Simulation summary

formula & symmetry & case & method & remark & change in the relaxed work of separation per Pt atom (its segregation energy from the crystal to the new surface, negative if it embrittles) [eV] & relative change in the relaxed work of separation (from the pure crystal's) [%] & relaxed work of separation (both faces together) [J/m²] \\
\hline
cubic TiN (titanium nitride) & Fm-3m & brittle cleavage along a (100) sheet of Pt solutes occupying Ti lattice sites, 2.79 Pt per nm² or 1 per 4 primitive cells of the plane, neutral cell, cut between atomic planes 2.12 Å apart, with Ti and N outermost on both sides & r²SCAN+rVV10 on r²SCAN geometries & not checked against measurements & -2.05 & -25.7 & 2.66 \\